With r2SCAN+rVV10 on rescaled rev-vdW-DF2 geometries, we obtain for substitutional Ag at the Mo site 1.1 Å below the Si-terminated (112) surface of tetragonal MoSi<sub>2</sub> (remark: the same calculation in rev-vdW-DF2 missed its lab check on pure metals; metastable, as a structure with a displaced host atom lies lower) a substitutional energy of Ag at the Mo site (μ_Ag and μ_Mo from the pure solids) of 3.25 eV and an E<sub>seg</sub> (vs. equivalent site 5.0 Å deep, negative when this site is preferred) of -0.88 eV.

Calculations on the B_Mo defect 2.5 Å below the Mo(111) surface with r2SCAN+rVV10 on rescaled rev-vdW-DF2 geometries (remark: the same calculation in rev-vdW-DF2 missed its lab check on pure metals) yield an E<sub>form</sub>(B_Mo) with respect to BH<sub>3</sub>(g) − 3/2 H<sub>2</sub>(g) and solid Mo of 0.14 eV and an E<sub>seg</sub> (vs. equivalent site 5.2 Å deep, negative when this site is preferred) of -1.28 eV.

Calculations on substitutional F at the Si site 3.0 Å below the Co/Si-terminated CoSi(100) surface (F relaxes off the site) with RPBE on rescaled rev-vdW-DF2 geometries (remark: the same calculation in rev-vdW-DF2 missed its lab check on pure metals; the clean slab may be magnetic) yield a substitution energy ΔE<sub>sub</sub> (F source: HF gas minus 0.5 H<sub>2</sub>, Si sink: solid Si) of 4.46 eV.

With BEEF-vdW on rescaled rev-vdW-DF2 geometries, we obtain for substitutional Mo at a top-layer Si site of the Si-terminated NbSi<sub>2</sub>(10-12) surface (Mo relaxes off the site) (remark: the same calculation in rev-vdW-DF2 missed its lab check on pure metals) a substitutional energy of Mo at the Si site (μ_Mo and μ_Si from the pure solids) of 2.29 eV and an E<sub>seg</sub> (vs. equivalent site 4.1 Å deep, negative when this site is preferred) of 0.10 eV.

With rev-vdW-DF2, we obtain for Zn in place of one Nb atom 2.2 Å below the Nb(110) surface (remark: this method missed its lab check on pure metals) a substitutional energy of Zn at the Nb site (μ_Zn and μ_Nb from the pure solids) of 0.38 eV and an E<sub>seg</sub> (vs. equivalent site 4.6 Å deep, negative when this site is preferred) of 0.36 eV.

With RPBE on rescaled rev-vdW-DF2 geometries, we obtain for Ru(10-10) with one top-layer Ru atom replaced by C (C relaxes off the site) (remark: the same calculation in rev-vdW-DF2 missed its lab check on pure metals) a substitution energy E<sub>subst</sub> with CH<sub>4</sub> gas minus 2 H<sub>2</sub> as the C source and solid Ru as the Ru sink of 2.79 eV and an E<sub>seg</sub> (vs. equivalent site 4.6 Å deep, negative when this site is preferred) of -1.88 eV.

Calculations on a single C-for-Ti substitution 4.5 Å deep in the Si-terminated C49-TiSi<sub>2</sub>(021) slab (axes a < c < b, C relaxes off the site) with r2SCAN+rVV10 on rescaled rev-vdW-DF2 geometries (remark: the same calculation in rev-vdW-DF2 missed its lab check on pure metals; the real surface would probably be partly covered by its own adatoms) yield a substitution energy E<sub>subst</sub> with CH<sub>4</sub> gas minus 2 H<sub>2</sub> as the C source and solid Ti as the Ti sink of 5.92 eV.

Calculations on substitutional W at the Rh site 2.3 Å below the Al/Rh-terminated RhAl(110) surface with rev-vdW-DF2 (remark: this method missed its lab check on pure metals) yield a substitutional energy of W at the Rh site (μ_W and μ_Rh from the pure solids) of 3.57 eV and an E<sub>seg</sub> (vs. equivalent site 4.3 Å deep, negative when this site is preferred) of 0.11 eV.

With BEEF-vdW on rescaled rev-vdW-DF2 geometries, we obtain for Br in place of one Si atom 4.5 Å below the Si-terminated IrSi(011) surface (axes b < a < c) (remark: the same calculation in rev-vdW-DF2 missed its lab check on pure metals; a whole plane shifted sideways, so it may depend on the slab's size) a substitution energy ΔE<sub>sub</sub> (Br source: HBr gas minus 0.5 H<sub>2</sub>, Si sink: solid Si) of 4.12 eV.

With BEEF-vdW on rescaled rev-vdW-DF2 geometries, we obtain for the Mn_Cu defect 1.2 Å below the Cu(110) surface (remark: the same calculation in rev-vdW-DF2 missed its lab check on pure metals) an energy change on replacing one Cu with Mn (free-atom Mn and solid Cu references) of -2.96 eV and an E<sub>seg</sub> (vs. equivalent site 3.7 Å deep, negative when this site is preferred) of -0.03 eV.

With RPBE on rescaled rev-vdW-DF2 geometries, we obtain for the C_Ir defect 2.2 Å below the Ir(111) surface (C relaxes off the site) (remark: the same calculation in rev-vdW-DF2 missed its lab check on pure metals) a substitution energy E<sub>subst</sub> with CH<sub>4</sub> gas minus 2 H<sub>2</sub> as the C source and solid Ir as the Ir sink of 3.63 eV and an E<sub>seg</sub> (vs. equivalent site 4.4 Å deep, negative when this site is preferred) of -0.98 eV.

With BEEF-vdW on rescaled rev-vdW-DF2 geometries, we obtain for I in place of one N atom 2.4 Å below the N-terminated ε-TaN(10-11) surface (remark: the same calculation in rev-vdW-DF2 missed its lab check on pure metals; metastable, as the impurity lies over 1 eV lower away from the site) a substitution energy (I taken from gaseous HI minus ½ H2, N returned to gaseous NH3 minus 3/2 H2) of 10.01 eV and an E<sub>seg</sub> (vs. equivalent site 4.8 Å deep, negative when this site is preferred) of -0.50 eV.

With rev-vdW-DF2, we obtain for Sb in place of one Al atom in the top plane of the Al-terminated Al3Ta(110) surface (remark: this method missed its lab check on pure metals) an E<sub>form</sub>(Sb_Al) with respect to SbH<sub>3</sub>(g) − 3/2 H<sub>2</sub>(g) and solid Al of -1.78 eV and an E<sub>seg</sub> (vs. equivalent site 5.3 Å deep, negative when this site is preferred) of -1.74 eV.

With BEEF-vdW on rescaled rev-vdW-DF2 geometries, we obtain for the Al-terminated RuAl(100) slab with Sn substituted at one Al site 5.8 Å below the surface (remark: the same calculation in rev-vdW-DF2 missed its lab check on pure metals) an E<sub>sub</sub> (Sn replacing Al, solid α-Sn and solid Al references) of 1.40 eV.

Calculations on substitutional O at the Ir site 0.3 Å below the Al/Ir-terminated IrAl(110) surface (O relaxes off the site) with r2SCAN+rVV10 on rescaled rev-vdW-DF2 geometries (remark: the same calculation in rev-vdW-DF2 missed its lab check on pure metals; metastable, as the impurity lies lower away from the site) yield a substitutional formation energy E<sub>f</sub> (μ_O from gaseous H<sub>2</sub>O minus H<sub>2</sub>, μ_Ir from bulk solid Ir) of 1.48 eV and an E<sub>seg</sub> (vs. equivalent site 4.4 Å deep, negative when this site is preferred) of -1.10 eV.

With r2SCAN+rVV10 on rescaled rev-vdW-DF2 geometries, we obtain for one Cl atom replacing one Al atom 2.3 Å under the Al-terminated (001) face of theta-phase CuAl2 (off-site relaxation of Cl) (remark: the same calculation in rev-vdW-DF2 missed its lab check on pure metals; metastable, as a structure with a displaced host atom lies over 1 eV lower) a substitution energy ΔE<sub>sub</sub> (Cl source: HCl gas minus 0.5 H<sub>2</sub>, Al sink: solid Al) of 2.23 eV and an E<sub>seg</sub> (vs. equivalent site 4.7 Å deep, negative when this site is preferred) of 0.17 eV.

With BEEF-vdW on rescaled rev-vdW-DF2 geometries, we obtain for substitutional Pd at the Ni site 0.3 Å below the Ni/Si-terminated NiSi(111) surface (axes b < a < c) (remark: the same calculation in rev-vdW-DF2 missed its lab check on pure metals) a substitution energy of Pd for Ni relative to solid Pd and ferromagnetic bulk Ni of -0.18 eV and an E<sub>seg</sub> (vs. equivalent site 4.0 Å deep, negative when this site is preferred) of -0.51 eV.

With RPBE on rescaled rev-vdW-DF2 geometries, we obtain for substitutional Sb at a top-layer Si site of the Si-terminated PtSi(011) surface (axes b < a < c) (remark: the same calculation in rev-vdW-DF2 missed its lab check on pure metals) an E<sub>form</sub>(Sb_Si) with respect to SbH<sub>3</sub>(g) − 3/2 H<sub>2</sub>(g) and solid Si of -1.56 eV and an E<sub>seg</sub> (vs. equivalent site 5.1 Å deep, negative when this site is preferred) of -2.09 eV.

Calculations on the Si-terminated CoSi<sub>2</sub>(111) slab with I substituted at one Si site 6.1 Å below the surface with BEEF-vdW on rescaled rev-vdW-DF2 geometries (remark: the same calculation in rev-vdW-DF2 missed its lab check on pure metals; the thin clean slab is slightly more stable with its upper planes slid) yield a substitution energy ΔE<sub>sub</sub> (I source: HI gas minus 0.5 H<sub>2</sub>, Si sink: solid Si) of 3.62 eV.

With RPBE on rescaled rev-vdW-DF2 geometries, we obtain for Mo-substituted Al<sub>3</sub>Sc(111) (one Al replaced in the terminating Al/Sc plane) (remark: the same calculation in rev-vdW-DF2 missed its lab check on pure metals) a substitutional energy of Mo at the Al site (μ_Mo and μ_Al from the pure solids) of 1.60 eV and an E<sub>seg</sub> (vs. equivalent site 4.9 Å deep, negative when this site is preferred) of 0.62 eV.

Calculations on B in place of one Rh atom 2.2 Å below the stepped Rh(211) surface (B relaxes off the site) with BEEF-vdW on rescaled rev-vdW-DF2 geometries (remark: the same calculation in rev-vdW-DF2 missed its lab check on pure metals) yield an E<sub>form</sub>(B_Rh) with respect to BH<sub>3</sub>(g) − 3/2 H<sub>2</sub>(g) and solid Rh of -0.48 eV and an E<sub>seg</sub> (vs. equivalent site 4.5 Å deep, negative when this site is preferred) of -0.74 eV.

Calculations on O filling a single Rh vacancy 0.8 Å beneath the MnP-type RhSi(011) surface with Si termination (axes b < a < c, O relaxes off the site) with BEEF-vdW on rescaled rev-vdW-DF2 geometries (remark: the same calculation in rev-vdW-DF2 missed its lab check on pure metals) yield a substitutional formation energy E<sub>f</sub> (μ_O from gaseous H<sub>2</sub>O minus H<sub>2</sub>, μ_Rh from bulk solid Rh) of 1.77 eV and an E<sub>seg</sub> (vs. equivalent site 3.3 Å deep, negative when this site is preferred) of -0.89 eV.

Calculations on substitutional Ta at a top-layer Si site of the Si-terminated NiSi<sub>2</sub>(111) surface (Ta relaxes off the site) with RPBE on rescaled rev-vdW-DF2 geometries (remark: the same calculation in rev-vdW-DF2 missed its lab check on pure metals) yield a substitutional energy of Ta at the Si site (μ_Ta and μ_Si from the pure solids) of 0.56 eV and an E<sub>seg</sub> (vs. equivalent site 4.6 Å deep, negative when this site is preferred) of -0.18 eV.

With rev-vdW-DF2, we obtain for substitutional Si at the Al site 4.1 Å below the Al/Co-terminated CoAl(110) surface (remark: this method missed its lab check on pure metals) a substitutional energy of Si at the Al site (μ_Si and μ_Al from the pure solids) of -0.08 eV.